formula; space group; system; functional; computed band gap [eV]
TaS2F; Imma; -; r²SCAN; 0.00
MgCN2; R-3m, rhombohedral; -2% uniaxial strain along [11-20]; HSE06; 4.91
NiIn2; I4/mcm, tetragonal; -; TM; 0.00
BaAlAu2Ga; I-4m2, tetragonal; on the lattice of BaMgAu2Ga; HSE06; 0.00